First-principles data

HSE06 on r2SCAN geometries run on amorphous In-Zn mixed oxide with a molar In-to-Zn ratio of 1:3, O atom (bonded to 2 In and 2 Zn at 1.98 to 2.21 Å), defect-free quenched configuration #2 (remark: such values missed their lab check; a learned potential made the glass) finished: electric quadrupole coupling constant C_Q of the O-17 nucleus = 1.53 MHz
r2SCAN+rVV10 run on pristine Al(111), surface Al atom (bonded to 9 Al, and to O of the adsorbate; 0.1 Å above the adsorbate-free surface's top heavy atom; one of 3 alike) beside adsorbed atomic O, adsorbate coverage of 0.91 per nm² finished: Al-Al bond length (min) = 2.77 Å, Al-Al bond length (max) = 2.91 Å, surface–adsorbate Al–O bond length = 1.84 Å
rev-vdW-DF2 run on reaction Rh(Me-amd)(CO)* → Rh(CO)* + Me-amd* on Al/Rh-terminated RhAl(110), Me-amd: N,N'-dimethylacetamidinate finished: length of the breaking Rh-N bond in the transition state = 2.98 Å, imaginary frequency of the transition state (magnitude, rigid slab) = 61 cm^-1, Q_ads^TS (Bader, net) = -1.59 e, ZPE difference between transition state and initial state = -0.04 eV
ωB97M-V//r2SCAN+rVV10 run on SiMe3(OH) adsorbed on α-quartz SiO2(0001) with 9.7 geminal silanols per nm², undissociated, 0.70 molecules/nm² (remark: the same calculation in r2SCAN+rVV10 missed its lab check) finished: adsorption energy, negative when adsorption is favourable = -0.69 eV
HSE06-D3(BJ)//r2SCAN+rVV10 run on a-HfO2 with a surface OH coverage of 6.7 per nm², trichloro(cyclopentadienyl)hafnium adsorbed on a full inhibitor layer of bis(dimethylamino)dimethylsilane (bound by SiMe2(NMe2)2 + H* → SiC4H12N* + C2H7N; 1.7 per nm²), surface cell area 1.19 nm² (remark: not checked against measurements; one patch of a glass that a learned potential made) finished: E_ads of the molecule (negative = bound) = -0.75 eV
HSE06 on r2SCAN+rVV10 geometries run on w-AlN with a 180° domain wall on (10-10), IDB* zigzag inversion domain boundary, -4% biaxial strain perpendicular to the c axis (remark: not checked against measurements) finished: domain wall energy density = 291.7 mJ/m², barrier to domain-wall propagation by one step, whole wall moving together = 811.2 mJ/m²
PBE0-D3(BJ)/SMD//B3LYP-D4 with no outer waters run on ligand substitution in aqueous medium according to [Cu(H2O)4]⁺ + C7H5N2⁻ → [Cu(C7H6N2)(OH)] + 3 H2O, ligand, in any protonation state: benzimidazole (remark: the same calculation in ωB97M-V/SMD missed its lab check; the method's mean absolute error on like measurements is 8.8 log units) finished: base-10 logarithm of the binding constant K at 25 °C = 18.0
scalar-relativistic r2SCAN run on isolated Y⁰–Pd⁰ atom pair, lowest-lying electronic state obtained finished: HOMO level at 0.7 Å separation = -3.18 eV, HOMO level at 0.8 Å separation = -3.08 eV, HOMO level at 0.9 Å separation = -2.89 eV, HOMO level at 1 Å separation = -2.89 eV, HOMO level at 1.1 Å separation = -2.92 eV, HOMO level at 1.2 Å separation = -2.92 eV